Simulation summary

anti-K2NiF4-type Ca4As2O, uniaxial [001] strain of +2%, laterally clamped
functional: DFT-PBEsol
avg. NN distance rNN: 2.583 Å
shortest O–neighbor distance in the first coordination shell: 2.254 Å
largest O–ligand distance in the first coordination shell: 2.254 Å

FeCoNi2 (Pmm2), +1% uniaxial strain along [001], other dimensions held
functional: DFT-PBE
avg. NN distance rNN: 2.490 Å
shortest Ni–neighbor distance in the first coordination shell: 2.477 Å
largest Ni–ligand distance in the first coordination shell: 2.620 Å

Nb3SnS8, sheet
functional: DFT-PBEsol
avg. NN distance rNN: 2.472 Å
vertical height h between the lowest and highest atoms: 2.910 Å
lattice parameter a: 7.034 Å
mean bond length between the Nb site and its 6 nearest neighbours: 2.469 Å

gamma-gallium selenide (R3m), +2% biaxial (0001) strain at constant perpendicular cell length
functional: PBE+D3(BJ)
avg. NN distance rNN: 2.482 Å
shortest Ga–neighbor distance in the first coordination shell: 2.459 Å
largest Ga–ligand distance in the first coordination shell: 2.506 Å

Ga4TeSeS2 (P3m1), -3% biaxial (0001) strain at constant perpendicular cell length
functional: PBE+D3(BJ)
avg. NN distance rNN: 2.422 Å
shortest Te–neighbor distance in the first coordination shell: 2.578 Å
largest Te–ligand distance in the first coordination shell: 2.578 Å

NbWSi4 (Amm2), +2.25% biaxial strain in the (010) plane, other dimensions held
functional: DFT-PBE
avg. NN distance rNN: 2.662 Å
shortest Nb–neighbor distance in the first coordination shell: 2.726 Å
largest Nb–ligand distance in the first coordination shell: 2.807 Å

MnTe (P63/mmc), +3.38% shear strain between [0001] and [11-20]
functional: DFT-PBEsol
avg. NN distance rNN: 2.745 Å
shortest Mn–neighbor distance in the first coordination shell: 2.745 Å
largest Mn–ligand distance in the first coordination shell: 3.120 Å

TaCl2I2 (Immm), sheared by +4.5% between the [010] and [100] axes
functional: r²SCAN+D3(BJ)
avg. NN distance rNN: 2.521 Å
shortest I–neighbor distance in the first coordination shell: 2.752 Å
largest I–ligand distance in the first coordination shell: 2.901 Å

CrZr3N4 (Pm-3m), keeping the HfZr3N4 lattice
functional: DFT-PBEsol
avg. NN distance rNN: 2.269 Å
mean bond length between the Cr site and its 6 nearest neighbours: 2.269 Å

In4SSe5, 2D slab
functional: DFT-PBEsol
avg. NN distance rNN: 2.676 Å
vertical height h between the lowest and highest atoms: 6.329 Å
lattice parameter a: 3.906 Å
lattice constant b: 6.773 Å
mean bond length between the In site and its 6 nearest neighbours: 2.758 Å

NbTaCN (P4/mmm), +2.4% biaxial (001) strain at constant perpendicular cell length
functional: DFT-r2SCAN
avg. NN distance rNN: 2.224 Å
shortest Nb–neighbor distance in the first coordination shell: 2.224 Å
largest Nb–ligand distance in the first coordination shell: 2.271 Å

VMo3S8 (Imm2), sheared by +3% between the [100] and [001] axes
functional: r²SCAN+D3(BJ)
avg. NN distance rNN: 2.366 Å
shortest V–neighbor distance in the first coordination shell: 2.326 Å
largest V–ligand distance in the first coordination shell: 2.359 Å